Computed values

When a neutral C-on-Si antisite in V4AuSiC2 in P-6m2 (32-atom cell, from the pure elements) is calculated with r2SCAN+SOC, the formation energy E_f is 2.62 eV.
When Fe substituting for Ni in BaH2Ni3V2O10 in R-3m (1 in 6) is calculated with HISS (remark: not the ground state), the calculated largest eigenvalue gap in the neighborhood of the Fermi level is 3.592 eV, the calculated energy gap between occupied and unoccupied states is 3.592 eV, the total magnetic moment per cell is 14 μB and the largest single-site spin moment (m_max) is 3.514 μB.
We ran SevenNet-l3i5+D3(BJ) (machine-learned potential) on Bi2Sb2STe5 in Cm and found that its G_VRH is 15.63 GPa, its Hill-averaged Young's modulus is 40.98 GPa and its νH is 0.311.
When the point defect S_i⁰ in SrS2 in C2/c (24-atom cell, Sr-rich growth conditions) is calculated with r2SCAN, the formation energy E_f is 3.62 eV.